First-principles data

| Formula | Symmetry | Case | Method | Remark | Result |
|---|---|---|---|---|---|
| beta-Ga2O3 | C2/m | fluorine at the oxygen position adjacent to zinc at the gallium position (FO–ZnGa), q = +1, S = 1/2, Ga site (4 O neighbors, d_avg = 1.84 Å) and O site (3 Ga neighbors, d_avg = 1.91 Å), point group ~C1 | r2SCAN on HSE06 geometries | - | net spin magnetization summed over all F sites 0.00 electrons; net spin magnetization summed over all Ga sites -0.02 electrons; net spin magnetization summed over all O sites 1.02 electrons; net spin magnetization summed over all Zn sites 0.01 electrons |
| an antiparallel bilayer of WGe2N4 in AbBcBbA CbBaBbC stacking | - | sites lettered from the bottom, anions in capitals | optB86b-vdW | not checked against measurements | energy of the valence band top measured from the vacuum level above -5.429 eV; conduction band minimum relative to the top vacuum level -4.188 eV |